Computed values

According to optB86b-vdW on r2SCAN geometries, Si solute in cubic RuAl (#221) (rich limits set by the pure elements or spontaneous vacancies, ignoring other compounds) (remark: the same calculation in r2SCAN missed its lab check; this route is in doubt) has an equilibrium activation energy Q for diffusion via Ru vacancies in the Ru-rich limit, measured from its lowest-energy site of 4.97 eV, an activation energy for Al-vacancy-mediated diffusion at equilibrium under Ru-rich conditions, referenced to the most stable site of 5.36 eV, an activation energy for Ru-vacancy-mediated diffusion at equilibrium under Al-rich conditions, referenced to the most stable site of 1.37 eV and an equilibrium activation energy Q for diffusion via Al vacancies in the Al-rich limit, measured from its lowest-energy site of 6.79 eV.